First-principles data

With r2SCAN meta-GGA, we obtain for magnesite (MgCO₃) a calculated density of 3.02 g/cc, an E_hull (compound itself excluded from the hull) of -150 meV atom⁻¹ and a crystal binding energy relative to isolated atoms of 5.78 eV per atom. When it is measured, the density is 3 g/cm³ (magnesite, specific gravity) and the cohesive energy is 2725 kJ/mol (standard enthalpy of atomization).

Calculations on TiTa₃BeB (Aem2) with r2SCAN meta-GGA yield a calculated density of 12.16 g/cc, a crystal binding energy relative to isolated atoms of 6.79 eV per atom and a DOS at the Fermi level of 0.487 per eV per atom.

Calculations on Cs₃W₂Cl₉ (R3m) with DFT (PBE) yield a calculated density of 4.07 g/cc, an E_hull (compound itself excluded from the hull) of 19 meV atom⁻¹ and a crystal binding energy relative to isolated atoms of 3.67 eV per atom.

Calculations on HBO₂ (P2₁2₁2₁) with r2SCAN meta-GGA yield a calculated density of 2.58 g/cc, an E_hull (compound itself excluded from the hull) of 34 meV atom⁻¹ and a crystal binding energy relative to isolated atoms of 5.53 eV per atom. Measurements on HBO2 (I, cubic, P-43n) find a density of 2.486 g/cm³.

Calculations on Mg₂Pd₄HgBi (P4/mmm) with r2SCAN meta-GGA yield a calculated density of 10.54 g/cc, an E_hull (compound itself excluded from the hull) of 64 meV atom⁻¹, a crystal binding energy relative to isolated atoms of 3.27 eV per atom and a DOS at the Fermi level of 0.39 per eV per atom.

With r²SCAN+rVV10, we obtain for SnBr2 (Pnma) a calculated density of 4.67 g/cc, an E_hull (compound itself excluded from the hull) of 26 meV atom⁻¹ and a crystal binding energy relative to isolated atoms of 2.95 eV per atom. Experimentally, it has a density of 4.92 g/cm³ and a cohesive energy of 2.71 eV per atom (heats of formation).

Calculations on LiGa₂BrCl₆ (Cc) with r²SCAN+rVV10 yield a calculated density of 2.55 g/cc and a crystal binding energy relative to isolated atoms of 3.17 eV per atom.

With r²SCAN+rVV10, we obtain for RbCrRe₂As₃ (P2₁/m) a calculated density of 7.57 g/cc and a crystal binding energy relative to isolated atoms of 4.49 eV per atom.

Calculations on NaNiFeF₆ (R3) with DFT (PBE) yield a calculated density of 3.55 g/cc, an E_hull (compound itself excluded from the hull) of 14 meV atom⁻¹ and a crystal binding energy relative to isolated atoms of 4.13 eV per atom.

With r2SCAN meta-GGA, we obtain for Mn₂Ga₃ (I4/mmm) a calculated density of 7.29 g/cc, a crystal binding energy relative to isolated atoms of 3.11 eV per atom and a DOS at the Fermi level of 0.293 per eV per atom.

Calculations on Cd₅S₄Cl₂ (Cm) with r²SCAN+rVV10 yield a calculated density of 4.43 g/cc, an E_hull (compound itself excluded from the hull) of 59 meV atom⁻¹ and a crystal binding energy relative to isolated atoms of 2.86 eV per atom.

Calculations on CuFeF6 (P-31c) with r²SCAN+U yield a calculated density of 4.27 g/cc and an E_hull (compound itself excluded from the hull) of 12 meV atom⁻¹.